Computed values

ScMnPb (P-62m)
functional: N12
density of states within about 0.4 eV of the Fermi level: 0.968 states/eV per atom
spin polarisation near the Fermi level: -33.18 %
largest spin moment on one atom: 2.424 μB

delta-Pd$_{2}$Al$_{3}$ (No. 164), copper on the palladium site, substituted fraction x = 1/18
functional: vdW-DF-cx
density of states within about 0.4 eV of the Fermi level: 0.239 states/eV per atom

tetragonal manganese distannide (MnSn$_{2}$) (No. 140)
functional: r²SCAN
density of states within about 0.4 eV of the Fermi level: 0.618 states/eV per atom
spin polarisation near the Fermi level: -31.32 %
largest spin moment on one atom: 3.413 μB
experiment: ordered moment = 2.3 μB (tetragonal, for Mn, neutron diffraction)

cubic VCo$_{3}$ (No. 221), antimony on the cobalt site, substituted fraction x = 1/24
functional: GGA-PBEsol
density of states within about 0.4 eV of the Fermi level: 0.943 states/eV per atom

tetragonal WMoAl$_{2}$ (No. 99)
functional: r2SCAN+SOC
density of states within about 0.4 eV of the Fermi level: 0.476 states/eV per atom

rhombohedral BaZrP$_{2}$ (No. 166), neutral missing zirconium atom, supercell size: 28 atoms
functional: r2SCAN+SOC
remark: doubtful: the average over energy may be far from the value at the Fermi level itself, and can even change the other way
density of states within about 0.4 eV of the Fermi level: 0.478 states/eV per atom

tetragonal indium bismuthide (InBi) (No. 129), ruthenium on the indium site, substituted fraction x = 1/16
functional: GGA-PBEsol
density of states within about 0.4 eV of the Fermi level: 0.455 states/eV per atom

monoclinic Mo$_{3}$Al$_{8}$ (No. 12)
functional: r2SCAN+rVV10
density of states within about 0.4 eV of the Fermi level: 0.165 states/eV per atom

Cd7SnS2Se6 (Cm)
functional: GGA-PBEsol
remark: doubtful: it relaxed to a cell whose proportions differ from the given one's by over 8%
density of states within about 0.4 eV of the Fermi level: 0.133 states/eV per atom

cubic TiNbV$_{4}$ (No. 216), tantalum on the niobium site, substituted fraction x = 1/4
functional: BLYP
density of states within about 0.4 eV of the Fermi level: 1.583 states/eV per atom

monoclinic CoNi$_{7}$Ge$_{4}$ (No. 6)
functional: BEEF-vdW
density of states within about 0.4 eV of the Fermi level: 0.491 states/eV per atom

orthorhombic VRu$_{3}$ (No. 63)
functional: vdW-DF3-opt2
density of states within about 0.4 eV of the Fermi level: 1.166 states/eV per atom

orthorhombic nickel diphosphide (NiP$_{2}$) (No. 58), silver on the nickel site, doped with 25% silver
functional: GGA-PBEsol
density of states within about 0.4 eV of the Fermi level: 0.355 states/eV per atom

orthorhombic Ti$_{3}$AgCu$_{4}$ (No. 25)
functional: HSE12s
density of states within about 0.4 eV of the Fermi level: 0.582 states/eV per atom

trigonal Nb$_{6}$CrGa$_{2}$ (No. 157), cadmium on the gallium site, substituted fraction x = 1/6
functional: HSE
density of states within about 0.4 eV of the Fermi level: 0.662 states/eV per atom

Ir7Ga (Fm-3m)
functional: OFR2
density of states within about 0.4 eV of the Fermi level: 0.839 states/eV per atom